DFT results

At the r²SCAN+rVV10 level, one Mo atom on free-standing graphene with a single C vacancy, at 6% biaxial tension (remark: not checked against measurements; leaving the opening costs more) shows a penetration barrier through the sheet from the landing site of 1.65 eV. At the rev-vdW-DF2 on r²SCAN+rVV10 geometries level, Mo adatom on free-standing 1L 1H-WSe$_{2}$ with one V_W point defect (remark: not checked against measurements; a trap on the path costs more to leave; from below, a trap on the path costs more to leave; leaving the opening costs more) shows an out-of-plane diffusion barrier across the sheet from the top side, from the landing site of 0.03 eV and an E$_{a}$ for penetration of the sheet from below, from the landing site of 0.02 eV. According to r²SCAN+rVV10, Mo adatom on freestanding h-BN monolayer with one B vacancy and 3 O substituents on its rim (remark: not checked against measurements; assumes that the spin changes freely) has a penetration barrier through the sheet from the landing site of 3.26 eV. According to HSE06+rVV10 on r²SCAN+rVV10 geometries, Hf adatom on a free-standing GaS monolayer containing a single top-layer S vacancy (remark: not checked against measurements; a trap on the path costs more to leave; from below, a trap on the path costs more to leave; assumes that the spin changes freely; leaving the opening costs more) has an out-of-plane diffusion barrier across the sheet from the top side, from the landing site of 2.25 eV and an E$_{a}$ for penetration of the sheet from below, from the landing site of 0.12 eV. At the RPBE on r²SCAN+rVV10 geometries level, single Pd atom on freestanding 1T-TiS$_{2}$ monolayer with two S vacancies at nearest sites on opposite faces (remark: not checked against measurements; the empty opening is metastable; a trap on the path costs more to leave; assumes that the spin changes freely) shows a penetration barrier through the sheet from the landing site of 0.24 eV. At the RPBE on r²SCAN+rVV10 geometries level, Ga single atom on pristine GaS monolayer, free-standing (remark: not checked against measurements) shows a penetration barrier through the sheet from the landing site of 2.14 eV. According to RPBE on rev-vdW-DF2 geometries, isolated Ga atom on a suspended pristine 1H-NbS$_{2}$ monolayer (remark: not checked against measurements) has a penetration barrier through the sheet from the landing site of 4.16 eV. According to r²SCAN+rVV10, single Na atom on freestanding 1T-ZrS$_{2}$ monolayer with two S vacancies at nearest sites on opposite faces (remark: not checked against measurements; the empty opening is metastable) has a penetration barrier through the sheet from the landing site of 2.12 eV. At the rev-vdW-DF2 on r²SCAN+rVV10 geometries level, an Cu adatom on substrate-free graphene with a 5/7-ring tilt grain boundary of misorientation 21.8° (remark: not checked against measurements) shows a penetration barrier through the sheet from the landing site of 5.19 eV. At the RPBE on r²SCAN+rVV10 geometries level, one Co atom on free-standing monolayer 1T-PtSe2 with one Se vacancy in the upper face (remark: not checked against measurements; from below, a trap on the path costs more to leave; assumes that the spin changes freely) shows an out-of-plane diffusion barrier across the sheet from the top side, from the landing site of 1.70 eV and an E$_{a}$ for penetration of the sheet from below, from the landing site of 0.82 eV. According to r²SCAN+rVV10, one Y adatom on free-standing monolayer 1H-MoS$_{2}$ with three vacant S columns around one ring (remark: not checked against measurements; leaving the opening costs more) has a penetration barrier through the sheet from the landing site of 3.23 eV. According to rev-vdW-DF2 on r²SCAN+rVV10 geometries, single K atom on freestanding 1T-PtS$_{2}$ monolayer with two S vacancies at nearest sites on opposite faces (remark: not checked against measurements; the empty opening is metastable) has a penetration barrier through the sheet from the landing site of 3.70 eV. At the HSE06+rVV10 on r²SCAN+rVV10 geometries level, single Ag atom on freestanding pristine graphene (remark: not checked against measurements) shows a penetration barrier through the sheet from the landing site of 12.07 eV. At the rev-vdW-DF2 on r²SCAN+rVV10 geometries level, isolated Co atom on a suspended pristine 1H-WS$_{2}$ monolayer (remark: not checked against measurements) shows a penetration barrier through the sheet from the landing site of 2.97 eV. According to r²SCAN+rVV10, isolated Mn atom on substrate-free 1H-MoSe$_{2}$ single layer with a through-thickness Se divacancy, one Se atom missing from each face at the same lateral site (remark: not checked against measurements; the top is a crossing of two electronic states; assumes that the spin changes freely) has a penetration barrier through the sheet from the landing site of 2.24 eV. According to HSE06+rVV10 on r²SCAN+rVV10 geometries, single Ga atom on freestanding graphene with a divacancy reconstructed into three pentagons and three heptagons (remark: not checked against measurements) has a penetration barrier through the sheet from the landing site of 5.47 eV.